tantalum mononitride in P-62m, vacancy-assisted Na migration, substitutional on the Ta site, paired with V_Ta; r2SCAN; Bader atomic charge of sodium in the transition-state configuration: 0.83 e; m_Na at the TS: 0 Bohr magnetons; V$_{rel}$ (saddle point): 2.9 Å3; minimum Na-N distance at the transition state: 2.20 Å